the reaction AlI2* → AlI* + I* on Al/Co-terminated CoAl(110) | harmonic transition-state theory on RPBE//rev-vdW-DF2 | log10 of the reverse rate coefficient in s⁻¹ per surface site at 300 °C, for unit coverages of the reacting species: 9.6
reaction Ti(CH3)* → Ti* + CH3* on Al-terminated γ-TiAl(110) | harmonic transition-state theory on RPBE//rev-vdW-DF2 | log10 of the reverse rate coefficient in s⁻¹ per surface site at 300 °C, for unit coverages of the reacting species: 9.9
surface reaction Mo(NH)Cl(ads) → Mo(NH)(ads) + Cl(ads) on the Mo/N-terminated (001) plane of β-Mo2N | harmonic transition-state theory on RPBE//rev-vdW-DF2 (remark: the program warned about an electronic state) | log10 of the reverse rate coefficient in s⁻¹ per surface site at 300 °C, for unit coverages of the reacting species: 10.0
Al(CH3)3Cl* → Al(CH3)2Cl* + CH3* on Al/Rh-terminated RhAl(110) | harmonic transition-state theory on optB88-vdW//rev-vdW-DF2 (remark: the same calculation in rev-vdW-DF2 missed its lab check on barriers) | log10 of the reverse rate coefficient in s⁻¹ per surface site at 300 °C, for unit coverages of the reacting species: 6.2
the reaction SiCl3CH3* → CH3* + SiCl3* on W(110) | harmonic transition-state theory on RPBE//rev-vdW-DF2 (remark: the path may rise further; only an estimate, as no saddle converged; further bonds break past the saddle) | log10 of the reverse rate coefficient in s⁻¹ per surface site at 300 °C, for unit coverages of the reacting species: -0.2 | log₁₀ of the surface reaction probability per collision from the gas phase at 300 °C: -9.1
the reaction RhCp(CO)2* → RhCp(CO)* + CO* on Rh(211) | harmonic transition-state theory on optB88-vdW//rev-vdW-DF2 (remark: the same calculation in rev-vdW-DF2 missed its lab check on barriers; a lower path, on which other bonds change too, may exist; the barrier may be far too high, as the path may not begin at the reactant's lowest pose; it probably has a faster way to split) | log10 of the reverse rate coefficient in s⁻¹ per surface site at 300 °C, for unit coverages of the reacting species: 3.6 | log₁₀ of the surface reaction probability per collision from the gas phase at 300 °C: 0.0
the reaction Ru(C2H4)Cl3* → RuCl3* + C2H4* on Al-terminated RuAl(100) | harmonic transition-state theory on RPBE//rev-vdW-DF2 (remark: a bond is so stretched that an adsorbate may be little more than its pieces) | log10 of the reverse rate coefficient in s⁻¹ per surface site at 300 °C, for unit coverages of the reacting species: 6.9
decomposition of adsorbed Al(CH3CH(CH2)CH3)3Cl to adsorbed Al(CH3CH(CH2)CH3)2Cl and adsorbed CH3CH(CH2)CH3 on IrAl(110) terminated by both Al and Ir | harmonic transition-state theory on r2SCAN+rVV10//rev-vdW-DF2 (remark: the same calculation in rev-vdW-DF2 missed its lab check on barriers; an adsorbate has partly split; the path may not begin at the reactant's pose; DFT didn't follow the whole path) | log10 of the reverse rate coefficient in s⁻¹ per surface site at 300 °C, for unit coverages of the reacting species: -2.1
*Ta(CH3O)5 → *Ta(CH3O)4 + *CH3O on the Si-terminated (10-12) facet of TaSi2 | harmonic transition-state theory on RPBE//rev-vdW-DF2 | log10 of the reverse rate coefficient in s⁻¹ per surface site at 300 °C, for unit coverages of the reacting species: -4.4 | log₁₀ of the surface reaction probability per collision from the gas phase at 300 °C: -18.1
surface decomposition of CHOH* to COH* + H* on the Si termination of NbSi2(10-12) | harmonic transition-state theory on RPBE//rev-vdW-DF2 | log10 of the reverse rate coefficient in s⁻¹ per surface site at 300 °C, for unit coverages of the reacting species: 7.0
dissociation of adsorbed Si3H8 into adsorbed SiH3SiHSiH3 and an adsorbed H atom on Si-terminated MnP-type RhSi(011) (axes b < a < c) | harmonic transition-state theory on optB88-vdW//rev-vdW-DF2 (remark: the same calculation in rev-vdW-DF2 missed its lab check on barriers; an adsorbate has partly split; it probably has a faster way to split) | log10 of the reverse rate coefficient in s⁻¹ per surface site at 300 °C, for unit coverages of the reacting species: 0.2
elementary step acacH* → acac* + H* on the (0001) surface of ruthenium, Hacac: acetylacetone (enol), acac: acetylacetonate | harmonic transition-state theory on RPBE//rev-vdW-DF2 | log10 of the reverse rate coefficient in s⁻¹ per surface site at 300 °C, for unit coverages of the reacting species: 3.7 | log₁₀ of the surface reaction probability per collision from the gas phase at 300 °C: -12.4
Mo(C2H5)F5* fragmentation step giving MoF5* + C2H5* on an Mo(110) slab | harmonic transition-state theory on RPBE//rev-vdW-DF2 (remark: only an estimate, as no saddle converged; a reactant or product has no intact minimum) | log10 of the reverse rate coefficient in s⁻¹ per surface site at 300 °C, for unit coverages of the reacting species: -0.9
reaction Ir(EtCp)(cod)* → Ir(cyclo[C(CHCH3)CHCHCHCH])(cod)* + H* on Ir(111), cod: 1,5-cyclooctadiene | harmonic transition-state theory on RPBE//rev-vdW-DF2 | log10 of the reverse rate coefficient in s⁻¹ per surface site at 300 °C, for unit coverages of the reacting species: -5.6 | log₁₀ of the surface reaction probability per collision from the gas phase at 300 °C: -16.3
elementary step SiHCl3* → SiCl3* + H* on the Si termination of C54-TiSi2(111) at 8.8 nm⁻² Si precoverage, supercell area of 1.36 nm² | harmonic transition-state theory on RPBE//rev-vdW-DF2 | log10 of the reverse rate coefficient in s⁻¹ per surface site at 300 °C, for unit coverages of the reacting species: -1.4 | log₁₀ of the surface reaction probability per collision from the gas phase at 300 °C: -16.0
*SiHCl3 → *SiCl3 + *H on the Co/Si-terminated CoSi(100) facet | harmonic transition-state theory on rev-vdW-DF2 (remark: this method missed its lab check on barriers; it probably has a faster way to split; an earlier saddle may be higher; further bonds break past the saddle) | log10 of the reverse rate coefficient in s⁻¹ per surface site at 300 °C, for unit coverages of the reacting species: 8.7 | log₁₀ of the surface reaction probability per collision from the gas phase at 300 °C: 0.0
SiBr3N(CH3)2* dissociation to N(CH3)2* + SiBr3* on Si-terminated MoSi2(112) (tetragonal phase) | harmonic transition-state theory on RPBE//rev-vdW-DF2 (remark: only an estimate, as no saddle converged) | log10 of the reverse rate coefficient in s⁻¹ per surface site at 300 °C, for unit coverages of the reacting species: -7.1 | log₁₀ of the surface reaction probability per collision from the gas phase at 300 °C: -16.0
conversion of adsorbed Ti(N(CH3)2)2Cl2 and AlI3 species into adsorbed Ti(N(CH3)2)2Cl and AlClI3 species on Al3Ti(110) with Al termination | harmonic transition-state theory on optB88-vdW//rev-vdW-DF2 (remark: the same calculation in rev-vdW-DF2 missed its lab check on barriers; a bond is so stretched that an adsorbate may be little more than its pieces; the program warned about an electronic state; only an estimate, as no saddle converged; further bonds break past the saddle) | log10 of the reverse rate coefficient in s⁻¹ per surface site at 300 °C, for unit coverages of the reacting species: 6.7
the reaction Si3H8* + I* → SiH3SiH2SiH2* + HI* on Si-terminated ZrSi2(021) (axes c < a < b) | harmonic transition-state theory on RPBE//rev-vdW-DF2 (remark: the barrier may be too low, as DFT didn't follow the whole path) | log10 of the reverse rate coefficient in s⁻¹ per surface site at 300 °C, for unit coverages of the reacting species: 3.8
elementary step SiF2I2* → SiF2I* + I* on the Ni-terminated (100) surface of δ-Ni2Si (axes b < a < c) | harmonic transition-state theory on optB88-vdW//rev-vdW-DF2 (remark: the same calculation in rev-vdW-DF2 missed its lab check on barriers; a bond is so stretched that an adsorbate may be little more than its pieces) | log10 of the reverse rate coefficient in s⁻¹ per surface site at 300 °C, for unit coverages of the reacting species: -6.4
*CO2 → *CO + *O on the Al/Ni-terminated NiAl(110) facet | harmonic transition-state theory on RPBE//rev-vdW-DF2 | log10 of the reverse rate coefficient in s⁻¹ per surface site at 300 °C, for unit coverages of the reacting species: 0.9 | log₁₀ of the surface reaction probability per collision from the gas phase at 300 °C: -9.6
the reaction TaCl* + H* → Ta* + HCl* on Al-terminated Al3Ta(110) | harmonic transition-state theory on r2SCAN+rVV10//rev-vdW-DF2 (remark: the same calculation in rev-vdW-DF2 missed its lab check on barriers) | log10 of the reverse rate coefficient in s⁻¹ per surface site at 300 °C, for unit coverages of the reacting species: 12.2
dissociation of SiCl3OC(CH3)(CHC(CH3)(O))* into acac* and SiCl3* on Si-terminated NiSi2(111), acac: acetylacetonate | harmonic transition-state theory on rev-vdW-DF2 (remark: this method missed its lab check on barriers; only an estimate, as no saddle converged) | log10 of the reverse rate coefficient in s⁻¹ per surface site at 300 °C, for unit coverages of the reacting species: -0.3 | log₁₀ of the surface reaction probability per collision from the gas phase at 300 °C: -2.2
Al(CH3CH(CH2)CH3)2* + ScI3* → Al(CH3CH(CH2)CH3)2I* + ScI2* on the Al/Sc-terminated Al3Sc(111) surface | harmonic transition-state theory on r2SCAN+rVV10//rev-vdW-DF2 (remark: the same calculation in rev-vdW-DF2 missed its lab check on barriers; an adsorbate has partly split; close to its periodic image, so may depend on the cell's size) | log10 of the reverse rate coefficient in s⁻¹ per surface site at 300 °C, for unit coverages of the reacting species: 7.5